Simulation summary

r2SCAN run on Ta3O2 in Aem2 finished: α_s (opaque sample) = 52 %, VLT (10 nm film) = 22 %, hyperbolic bandwidth = 0.00 eV, average interband dielectric loss factor ε″ over the 800–2500 nm band = 14
r2SCAN run on BaSrPdPt in Amm2 finished: α_s (opaque sample) = 54 %, VLT (10 nm film) = 36 %, hyperbolic bandwidth = 0.00 eV, average interband dielectric loss factor ε″ over the 800–2500 nm band = 24
r2SCAN run on Zr2TiNi4P4 in Pm finished: α_s (opaque sample) = 48 %, VLT (10 nm film) = 23 %, hyperbolic bandwidth = 0.00 eV, average interband dielectric loss factor ε″ over the 800–2500 nm band = 31
r2SCAN run on AgBiO(AsO4) in C2/c finished: α_s (opaque sample) = 80 %, VLT (10 nm film) = 87 %, hyperbolic bandwidth = 0.29 eV, average interband dielectric loss factor ε″ over the 800–2500 nm band = 3.7